DFT results

Calculations on HgZn2SeTe2 (#156) (under biaxial strain of +4.5% in the (10-10) plane, other dimensions fixed) with DFT-r2SCAN yield a total energy per atom referenced to zero strain of 38.21 meV atom⁻¹ and a mean in-plane normal stress in the tension-positive convention of 4.238 GPa.